crystal  symmetry  theory  In–In nearest-neighbor distance [Å]  first-neighbor distance r(In–Sn) [Å]  first-neighbor distance r(Ba–In) [Å]
BaIn6Sn  P4/mmm  r²SCAN  2.84  3.08  3.81